Simulation summary

SrMn(AsO4)2 (space group C2/m, no. 12) | r2SCAN+U | formation energy -2.0 eV/atom
Y2Ir4ZnSn3 (space group P-4m2, no. 115) | r2SCAN | formation energy -0.6 eV/atom
BiCu2Se3 (space group C2/m, no. 12) | r2SCAN+rVV10 | formation energy -0.2 eV/atom
TlPmMgBr6 (space group P-31c) | r2SCAN+rVV10 | formation energy -1.7 eV/atom
C14H13AgClN5O4 (space group P21/m, no. 11) | r2SCAN+rVV10 | formation energy 0.0 eV/atom
Mo2Mn3Ni (space group P63/mmc, no. 194) | r2SCAN | formation energy 0.1 eV/atom
Rb4Ga2S5 (space group P-1, no. 2) | r2SCAN+rVV10 | formation energy -1.3 eV/atom
Ta4NbRu (space group P4/mmm, no. 123) | r2SCAN | formation energy -0.2 eV/atom
Rb2Ni2ZrSe4 (space group P-1) | r2SCAN | formation energy -1.1 eV/atom
CsRbCdH4 (space group Cmcm, no. 63) | r2SCAN | formation energy -0.2 eV/atom
Ce3Cu4Ge4 (space group Immm, no. 71) | r2SCAN | formation energy -0.6 eV/atom
body-centered tetragonal Sn (space group I4/mmm, no. 139) | r2SCAN | formation energy 0.2 eV/atom; vs experimental value: formation enthalpy = -0.5 kcal/mol (II)